α-Ti / PBEsol / density of states within about 0.2 eV of the Fermi level: 1.068 states/eV per atom / mean Fermi velocity: 2.742 10⁵ m/s
Sn₄In in Ccce, #68 / TPSS / density of states within about 0.2 eV of the Fermi level: 0.520 states/eV per atom
NbTaC₂ in R3̄m, #166 / LDA / density of states within about 0.2 eV of the Fermi level: 0.352 states/eV per atom / mean Fermi velocity: 7.272 10⁵ m/s
4H-Ag in P63/mmc / r²SCAN+rVV10 / density of states within about 0.2 eV of the Fermi level: 0.263 states/eV per atom / mean Fermi velocity: 14.17 10⁵ m/s